Simulation summary

The band of the C-C stretch of CH bonded to two C and Hf (the lower in wavenumber of 2 such; one mode per cell) at the reacting site after the step O-Hf(C5H5)(NMe2)(OH)* + H2O → O-Hf(C5H5)(OH)2* + HNMe2 (earlier: HfCp(NMe2)3 binds at O-H and loses NMe2 as HNMe2, then H2O replaces the grafted group's NMe2 with OH, releasing HNMe2) on α-cristobalite SiO2(101) surface with 4.9 single silanol groups per nm² (1.6 nm² per periodic cell) was studied in r2SCAN+rVV10 (remark: not checked against measurements; the product may have lower forms), where its infrared intensity I⊥ (per cell, field perpendicular to the surface plane) equals 0.2 km/mol.

Within r2SCAN+rVV10, the band of the symmetric stretch of H bonded to Mo and Si (mixed with the antisymmetric stretch of H bonded to Mo and Si; one mode per cell) at the reacting site before the step SiH2* → SiH* + H* (earlier: SiH4 dissociates at its bond to H, then the fragment gives H to the face) on clean Mo(110) surface (1.1 nm² per periodic cell) (remark: not checked against measurements) is found to have an infrared intensity I⊥ (per cell, field perpendicular to the surface plane) of 8.9 km/mol.

Within rev-vdW-DF2, the band of the symmetric N-C stretch of CH3 bonded to N (one mode per cell) at the reacting site before the step SiMe3* → SiMe2* + Me* (earlier: SiMe3(NMe2) dissociates at its bond to NMe2) on clean Al(111) surface (1.1 nm² per periodic cell) (remark: not checked against measurements) is found to have an infrared intensity I⊥ (per cell, field perpendicular to the surface plane) of 18 km/mol.

The band of the antisymmetric deformation of CH3 bonded to Si (18 modes per cell) on Si(111), with one CH3 on each top Si atom (1.2 nm² cell) was studied in PBEsol (remark: not checked against measurements), where its infrared intensity I⊥ (per cell, field perpendicular to the surface plane) equals 0.0 km/mol.

Within r2SCAN+rVV10, the band of the antisymmetric C-H stretch of CH3 bonded to C (2 modes per cell) at the reacting site after the step N-H* + Si(nPr)(OMe)3 → N-Si(nPr)(OMe)2* + MeOH on NH2/NH-terminated β-Si3N4(0001) (6.0 NH2 nm⁻², 6.0 NH nm⁻²) (1.5 nm² per periodic cell) (remark: not checked against measurements; the product may have lower forms) is found to have an infrared intensity I⊥ (per cell, field perpendicular to the surface plane) of 34 km/mol.

The band of the skeletal bend at N bonded to two C and Si (mixed with the torsion of CH3 bonded to C; skeletal bend at CH2 bonded to C and N; the 3rd highest in wavenumber of 3 such; one mode per cell) at the reacting site before the step O-SiH2(NEt2)* + H2O → O-SiH2(OH)* + HNEt2 (earlier: SiH2(NEt2)2 binds at O-H and loses NEt2 as HNEt2) on InGaZnO4 (amorphous, surface OH: 6.9 nm⁻²) (1.2 nm² per periodic cell) was studied in PBEsol (remark: not checked against measurements; one small patch, and a learned potential made the glass; rough, from few k-points), where its per-cell infrared absorption intensity summed over x and y in the surface plane equals 4.2 km/mol.

Within PBEsol, the band of the Si-H stretch of SiH bonded to Hf and two O (one mode per cell) at the reacting site after the step O-H* + SiH3(NSi2H6) → O-SiH3* + disilazane on hydroxylated monoclinic HfO2(-111) with terminal and bridging OH densities of 2.3 and 2.3 nm⁻² respectively (1.3 nm² per periodic cell) (remark: not checked against measurements; the product may have lower forms) is found to have an infrared intensity I⊥ (per cell, field perpendicular to the surface plane) of 45 km/mol.

The band of the rock of CH3 bonded to N (mixed with the antisymmetric N-C stretch of CH3 bonded to N; the 3rd highest in wavenumber of 3 such; one mode per cell) at the reacting site after the step SiMe3(NMe2) → SiMe3* + NMe2* on bare monoclinic ZrO2(-111) (1.3 nm² cell) was studied in PBEsol (remark: not checked against measurements; the product may have lower forms; rough, from few k-points), where its per-cell infrared absorption intensity summed over x and y in the surface plane equals 15 km/mol.